DFT results

When Li₄SSe (R3̄m) is calculated with PET-OMAD-S+D3(BJ) (machine-learned potential) (remark: without LO-TO splitting), the highest-frequency Γ mode without LO–TO splitting is 428 1/cm.
When Mo₃ZrGe₂ (I4mm) is calculated with PET-MAD-S 1.6 (machine-learned potential) (remark: doubtful: it relaxed to a cell whose proportions differ from the given one's by over 8%; without LO-TO splitting), the highest-frequency Γ mode without LO–TO splitting is 278 1/cm.
We ran PBEsol on Y2ZrO3 (I4/mmm) (remark: without LO-TO splitting) and found that its highest-frequency Γ mode without LO–TO splitting is 471 1/cm.
When Hg2Zn3S5 (R3m) (+1% uniaxial strain along [11-20]) is calculated with Stillinger-Weber (force field) (remark: without LO-TO splitting), the highest-frequency Γ mode without LO–TO splitting is 453 1/cm.
When RaS₂ (C2/c) ((001) plane strained biaxially by +1.6%, remaining dimensions unchanged) is calculated with r2SCAN (remark: without LO-TO splitting), the highest-frequency Γ mode without LO–TO splitting is 470 1/cm.
When K₄CsH₅ (C2/m) (under biaxial strain of -0.5% in the (001) plane) is calculated with PBEsol (remark: without LO-TO splitting), the highest-frequency Γ mode without LO–TO splitting is 754 1/cm.
When Ga₂In₅P₅As₂ (R3m) (2 GPa) is calculated with HSE06 (remark: without LO-TO splitting), the highest-frequency Γ mode without LO–TO splitting is 382 1/cm.
We ran HSE06 on GaY (Cmcm) (using the YSi cell parameters) (remark: without LO-TO splitting) and found that its highest-frequency Γ mode without LO–TO splitting is 241 1/cm.